NaHCl2 [Pnnm], +1.5% uniaxial strain along [010]; HSE; cell volume per atom: 22 Å³/atom
ordered Sn0.5Si0.5O2 [Cc, no. 9]; PBE0@PBE; calculated smallest valence-to-conduction band gap at the same k-point: 5.870 eV
ordered RbTe0.75Se0.25 [Pm, no. 6], (001)-plane biaxial strain: -1.5%; GGA-PBEsol; cell volume per atom: 36 Å³/atom
Mn2CoNi3 [Cmmm, no. 65]; GGA-PBEsol; mean density of states in a window of roughly ±0.2 eV centred on EF: 1.202 states/eV per atom; spin polarization P close to the Fermi level: 35.24 %; largest local magnetic moment (spin contribution): 2.732 μB